tetragonal RhRuMnMo (P4mm, No. 99); r2SCAN; theoretical density: 10.41 g/cm^3; formation energy ΔEcp relative to the most competing phases: 84 meV per atom; cohesive energy per atom: 5.29 eV per atom; electronic density of states at the Fermi level N(EF): 0.77 per eV per atom
rhombohedral NbInHg₂F₆ (R3, No. 146); r²SCAN+rVV10; total magnetic moment per atom: 0.00 Bohr magnetons per atom
tetragonal MgTl₂F₄ (I4/mmm, No. 139); DD-r²SCANH with spin-orbit coupling; calculated band gap: 5.82 eV
orthorhombic RhLaSi₂ (Cmcm, No. 63); r²SCAN+rVV10; formation enthalpy: -1.00 eV per atom
monoclinic InCsS₂ (C2/c, No. 15); r²SCAN+rVV10; theoretical density: 4.11 g/cm^3; formation energy ΔEcp relative to the most competing phases: -61 meV per atom; cohesive energy per atom: 3.61 eV per atom
monoclinic Au₃PtCs₄ (P2/m, No. 10); r²SCAN+rVV10; spectral width of the hyperbolic region: 1.36 eV; CIELAB chroma: 5; lightness L*: 59; CIELAB a*: 4; CIE 1976 colour parameter b*: 2; lowest of the three principal plasma energies: 1.03 eV
cubic Be₄CuV (F4̄3m, No. 216); r2SCAN; largest atom-resolved magnetic moment: 2.01 μ_B; magnetisation μ0M: 0.00 T; abs(P(EF)): 0.0 %; energy by which FM order is favored over the best competing order: -11.3 meV per magnetic atom
orthorhombic Re₄LaGe₂ (Cmmm, No. 65); r2SCAN; total magnetic moment per atom: 0.00 Bohr magnetons per atom